| Crystal | Space group | System | Method | Remark | Average DOS within approximately ±0.4 eV of the Fermi level [states/eV per atom] |
|---|---|---|---|---|---|
| orthorhombic W₂MoGe₃Si₃ | #42 | Ga_Si (next to 1 Ge, 4 Mo, 4 Si and 1 W), 1/12 substitution | PBEsol | doubtful: it relaxed to a cell whose proportions differ from the given one's by over 8% | 0.227 |
| tetragonal ordered Ta₁.₅Nb₀.₅Mo | #123 | Nb_Ta⁰ (8-fold site), 24-atom simulation cell | r²SCAN+SOC | - | 0.958 |